Computed values

formula & system & functional & shortest O-W bond length between adsorbate and surface [Å] & largest Δr(Si–O) upon adsorption [Å] & largest Δr(C–O) upon adsorption [Å] \\
\hline
Si(nPr)(OMe)3 adsorbed on W(110), with half a layer of O in threefold hollows (2×1) & molecular adsorption, coverage 0.59 nm⁻² & r²SCAN+rVV10 & 2.39 & 0.046 & 0.041 \\